First-principles data

formula & case & theory & remark & result \\
\hline
fluorine interstitial at the coincident-site interface joining NiAl(110) to the O-terminated α-quartz-type SiO$_{2}$(0001) face & areal solute density 1/1.74 nm⁻², commensurate 15:8 surface cells, θ = 30°, ε(SiO$_{2}$) = 2.9%, 0.8% & GGA-PBEsol & the same calculation in r2SCAN missed its lab check; an idealized interface, with no sites tried inside the SiO2; the partner has distorted; the fracture surfaces are metastable; the conductor would break within itself first; the bare oxygen-rich face may have a lower form & Rice-Wang change in the work of separation per solute atom (negative if embrittling) (solute on the NiAl fracture surface) -1.42 eV \\
Al-site Ni at the [001] symmetric tilt Σ5 (210) boundary in the L1₂ intermetallic Al$_{3}$Sc & one solute per 1.12 nm² of boundary area & r²SCAN & not checked against measurements & Rice-Wang change in the work of separation per solute atom (negative if embrittling) (solute at its most stable site on either fracture surface) 1.09 eV; change in the work of separation per area (solute at its most stable site on either fracture surface) 0.16 J/m²; free-surface segregation energy from a substitutional site in bulk Al3Sc (negative if bound) (solute at its most stable site on either fracture surface) 0.13 eV \\
C at the Σ19 (116)[1-10] symmetric tilt grain boundary in bcc Mo & one solute atom per 0.61 nm² & RPBE & only its sign in r2SCAN was checked against measurements & Rice-Wang change in the work of separation per solute atom (negative if embrittling) (solute at its most stable site on either fracture surface) -0.21 eV \\
Co in place of Cu at the Σ = 5 (310) symmetric tilt grain boundary (tilt axis [001]) in θ-CuAl$_{2}$ & one solute per 0.91 nm² of boundary area & GGA-PBEsol & not checked against measurements & Rice-Wang change in the work of separation per solute atom (negative if embrittling) (solute at its most stable site on either fracture surface) 0.03 eV \\
Cl substituting for Si at the (011) twin boundary in C54 TiSi2 & one solute atom per 1.13 nm², with a the shortest axis and c the longest & r²SCAN & not checked against measurements; the fracture surfaces are metastable & Rice-Wang change in the work of separation per solute atom (negative if embrittling) (solute at its most stable site on either fracture surface) -3.96 eV; change in the work of separation per area (solute at its most stable site on either fracture surface) -0.56 J/m²; free-surface segregation energy from a substitutional site in bulk TiSi2 (negative if bound) (solute at its most stable site on either fracture surface) -4.06 eV \\
Mn_Co substitutional defect at the Σ11 (113) symmetric [1$\bar{1}$0]-tilt grain boundary in fluorite CoSi$_{2}$ & one solute per 0.94 nm² of boundary area & GGA-PBEsol & not checked against measurements; the fracture surfaces are metastable & Rice-Wang change in the work of separation per solute atom (negative if embrittling) (solute left where the cleavage finds it) 0.11 eV \\
grain-boundary O in fcc Cu (Σ17 symmetric tilt, (410) plane, [001] axis) & one solute per 0.79 nm² of boundary area & GGA-PBEsol & only its sign in r2SCAN was checked against measurements & Rice-Wang change in the work of separation per solute atom (negative if embrittling) (solute at its most stable site on either fracture surface) -1.06 eV \\
Cl substituting for Si at the coincidence interface of tetragonal WSi2(110) with Ti-terminated TiN(111) & one solute atom per 0.71 nm², matched at 4:9 surface cells, rotated by 0.2°, TiN strained by 1.2% and 0.4% & GGA-PBEsol & the same calculation in r2SCAN missed its lab check; an idealized interface, with no sites tried inside the TiN; the conductor would break within itself first & Rice-Wang change in the work of separation per solute atom (negative if embrittling) (solute on the WSi2 fracture surface) -3.03 eV \\
P at the Σ13 (31$\bar{4}$0)[0001] symmetric tilt grain boundary in hcp Ru & one solute per 0.83 nm² of boundary area & r²SCAN & only its sign was checked against measurements; the host has moments that may be an artifact & Rice-Wang change in the work of separation per solute atom (negative if embrittling) (solute at its most stable site on either fracture surface) -1.05 eV; change in the work of separation per area (solute at its most stable site on either fracture surface) -0.20 J/m² \\
Si at the Ir Σ3 (111)[1$\bar{1}$0] symmetric tilt GB (fcc) & one solute per 0.77 nm² of boundary area & GGA-PBEsol & only its sign in r2SCAN was checked against measurements & Rice-Wang change in the work of separation per solute atom (negative if embrittling) (solute left where the cleavage finds it) -0.64 eV \\
interstitial B solute at the [001] Σ5 (210) symmetric tilt grain boundary in C1 NiSi$_{2}$ & one solute per 1.30 nm² of boundary area & r²SCAN & not checked against measurements; the fracture surfaces are metastable; the cut leaves faces that lie above the crystal's plain ones & Rice-Wang change in the work of separation per solute atom (negative if embrittling) (solute at its most stable site on either fracture surface) 0.37 eV; change in the work of separation per area (solute at its most stable site on either fracture surface) 0.05 J/m²; free-surface segregation energy from an interstitial site in bulk NiSi2 (negative if bound) (solute at its most stable site on either fracture surface) -3.30 eV \\
C substituting for Si at the coincidence interface of C54 TiSi2(001) with Si-terminated 3C-SiC(111) & one solute atom per 0.59 nm², matched at 3:7 surface cells, rotated by 10.7°, SiC strained by 1.6% and 1%, with a the shortest axis and c the longest & r²SCAN & this method missed its lab check; an idealized interface, with no sites tried inside the SiC & Rice-Wang change in the work of separation per solute atom (negative if embrittling) (solute on the TiSi2 fracture surface) -0.23 eV; change in the work of separation per area (solute on the TiSi2 fracture surface) -0.06 J/m² \\
fcc Rh Σ11 (113)[1$\bar{1}$0] symmetric tilt grain boundary containing Si solute & one solute per 0.84 nm² of boundary area & RPBE & only its sign in r2SCAN was checked against measurements & Rice-Wang change in the work of separation per solute atom (negative if embrittling) (solute left where the cleavage finds it) -0.44 eV \\
Ti segregant at the coincidence interface between Mo(110) and β-Si$_{3}$N$_{4}$(0001) & areal solute density 1/1.05 nm⁻², commensurate 15:2 surface cells, θ = 19.5°, ε(Si$_{3}$N$_{4}$) = 3.6%, 1.5% & GGA-PBEsol & the same calculation in r2SCAN missed its lab check; an idealized interface, with no sites tried inside the Si3N4; includes a transfer of charge that parted faces wouldn't have & Rice-Wang change in the work of separation per solute atom (negative if embrittling) (solute on the Si3N4 fracture surface) -0.21 eV \\
Al at the Ir(111)/TiN(111) coincidence interface with Ti-terminated TiN & areal solute density 1/1.02 nm⁻², commensurate 16:13 surface cells, θ = 13.9°, ε(TiN) = 0.8%, 0.8% & r²SCAN & this method missed its lab check; an idealized interface, with no sites tried inside the TiN; the conductor would break within itself first & Rice-Wang change in the work of separation per solute atom (negative if embrittling) (solute on the TiN fracture surface) 1.73 eV; change in the work of separation per area (solute on the TiN fracture surface) 0.27 J/m² \\
substitutional Mn on the Ti site at the coherent C54 TiSi$_{2}$(001)/O-terminated α-quartz SiO$_{2}$(0001) interface & one solute per 0.59 nm² of interface, 1:1 surface-cell match, rotation angle 0.1°, SiO$_{2}$ under -2.9% and -3.4% in-plane strain, a shortest, c longest & GGA-PBEsol & the same calculation in r2SCAN missed its lab check; an idealized interface, with no sites tried inside the SiO2; the fracture surfaces are metastable; the conductor would break within itself first; the bare oxygen-rich face may have a lower form & Rice-Wang change in the work of separation per solute atom (negative if embrittling) (solute on the TiSi2 fracture surface) -0.47 eV \\
substitutional Ni on Si sites at the (112)[1$\bar{1}$0] symmetric tilt grain boundary of C11b-MoSi$_{2}$ & one solute per 0.82 nm² of boundary area & r²SCAN & not checked against measurements & Rice-Wang change in the work of separation per solute atom (negative if embrittling) (solute at its most stable site on either fracture surface) 0.53 eV; change in the work of separation per area (solute at its most stable site on either fracture surface) 0.10 J/m²; free-surface segregation energy from a substitutional site in bulk MoSi2 (negative if bound) (solute at its most stable site on either fracture surface) -0.62 eV \\
Mo substituting for Al at the Σ3 (112)[1-10] symmetric tilt grain boundary in CsCl-type RuAl & one solute atom per 0.87 nm² & RPBE & not checked against measurements & Rice-Wang change in the work of separation per solute atom (negative if embrittling) (solute left where the cleavage finds it) 0.87 eV \\
interstitial N at the metastable form of the coincidence interface of Si-terminated NiSi2(111) with N-terminated TiN(111) & areal solute density 1/0.88 nm⁻², commensurate 7:12 surface cells, θ = 10.9°, ε(TiN) = -2.8%, -2.8% & RPBE & the same calculation in r2SCAN missed its lab check; an idealized interface, with no sites tried inside the TiN; the clean interface may be only metastable; the conductor would break within itself first; the fracture surfaces are metastable & Rice-Wang change in the work of separation per solute atom (negative if embrittling) (solute on the NiSi2 fracture surface) -0.37 eV \\
O at the coincidence interface of Mo(110) with Ti-terminated TiN(111) & one solute atom per 0.98 nm², matched at 14:13 surface cells, rotated by 0.8°, TiN strained by 0.2% and -2.7% & RPBE & the same calculation in r2SCAN missed its lab check; an idealized interface, with no sites tried inside the TiN & Rice-Wang change in the work of separation per solute atom (negative if embrittling) (solute on the TiN fracture surface) -2.30 eV \\
Sn at the Cu/rock-salt TaN coincidence interface (Cu(111) ∥ TaN(111), Ta-terminated) & areal solute density 1/0.72 nm⁻², commensurate 13:9 surface cells, θ = 13.9°, ε(TaN) = -2.3%, -2.3% & GGA-PBEsol & the same calculation in r2SCAN missed its lab check; an idealized interface, with no sites tried inside the TaN; the partner has distorted; the conductor would break within itself first & Rice-Wang change in the work of separation per solute atom (negative if embrittling) (solute on the TaN fracture surface) -1.25 eV \\
Zn substituting for Ni at the Σ3 (112)[1$\bar{1}$0] symmetric tilt grain boundary in NiAl with the CsCl structure & one solute per 0.80 nm² of boundary area & r²SCAN & not checked against measurements & Rice-Wang change in the work of separation per solute atom (negative if embrittling) (solute at its most stable site on either fracture surface) -0.96 eV; change in the work of separation per area (solute at its most stable site on either fracture surface) -0.19 J/m²; free-surface segregation energy from a substitutional site in bulk NiAl (negative if bound) (solute at its most stable site on either fracture surface) -1.31 eV \\
substitutional S on Si sites at the WSi$_{2}$(110)/TaN(0001) interface (tetragonal WSi$_{2}$, Ta-terminated WC-type TaN) & areal solute density 1/0.71 nm⁻², commensurate 4:9 surface cells, θ = 0.2°, ε(TaN) = 3.1%, 2.3% & r²SCAN & this method missed its lab check; an idealized interface, with no sites tried inside the TaN; the host has moments that may be an artifact; the conductor would break within itself first & Rice-Wang change in the work of separation per solute atom (negative if embrittling) (solute on the TaN fracture surface) -3.77 eV; change in the work of separation per area (solute on the TaN fracture surface) -0.85 J/m² \\
N-doped Σ3 (111)[1$\bar{1}$0] symmetric tilt grain boundary in bcc W & one solute per 0.70 nm² of boundary area & RPBE & only its sign in r2SCAN was checked against measurements & Rice-Wang change in the work of separation per solute atom (negative if embrittling) (solute left where the cleavage finds it) 0.05 eV \\